Calculations on K₂SCl₄Br₂ (space group I4/m, No. 87) with GGA-PBEsol yield a bulk modulus of 14 GPa.

Calculations on GaAl4As2P3 (space group I-4m2) with GGA-PBEsol yield a bulk modulus of 80 GPa.

Calculations on Rb₂AuAs (space group Cmcm, No. 63) with LDA yield a bulk modulus of 28 GPa.

Calculations on Sr₂LuFeO₆ (space group Fm3̄m, No. 225) with MACE-MPA-0 (machine-learned potential) (remark: not the ground state) yield a bulk modulus of 121 GPa.

Calculations on Ga₂Al₄P₃As₃ (space group Pmm2, No. 25) with PET-OMAD-S+D3(BJ) (machine-learned potential) yield a bulk modulus of 79 GPa.

Calculations on HfMoSe₂Te₂ (space group P3m1, No. 156) with rVV10 yield a bulk modulus of 35 GPa.

Calculations on HfNH (space group F4̄3m, No. 216) with r²SCAN yield a bulk modulus of 221 GPa.

Calculations on CuRh₂Pt (space group I4̄m2, No. 119) with SevenNet-l3i5 (machine-learned potential) yield a bulk modulus of 206 GPa.